| Compound | Space group | System | Method | Remark | Result |
|---|---|---|---|---|---|
| low quartz (silica) | - | rhenium substitutional on silicon (ReSi), net spin 4 μB at charge -1 and 3 μB at charge -2, in a metastable form at charge -2 | HISS | the spin is unsure; a lower electronic state was found; one vibration describes it poorly; such values missed their lab check | Huang Rhys factor (charge -1, from the geometry of charge -2) 150; effective phonon energy (charge -1, along the -1/-2 configuration coordinate) 18 meV; Huang Rhys factor (charge -2, from the geometry of charge -1) 34; effective phonon energy (charge -2, along the -1/-2 configuration coordinate) 23 meV; emission width at 0 K (hole capture at charge -2) 0.60 eV |
| monoclinic HfO2 | P21/c | Mg on Hf's site, net spin 0 μB at charge 0 and 1 μB at charge -1 | DFT (r2SCAN) | one charge is never the lowest (negative U); one vibration describes it poorly; from an extrapolated curve; such values missed their lab check | Huang Rhys factor (charge 0, from the geometry of charge -1) 21 |